Computed values

## Al2BaTe4 in I4/m
r2SCAN+rVV10 results
hole effective mass in the ab plane: 1.0 m_e
c-axis hole mass mh,c: 0.60 m_e

## VPbKO4 in Pnma
DFT-r2SCAN results
b-axis hole mass mh,b: 0.91 m_e
hole effective mass along the a axis: 1.9 m_e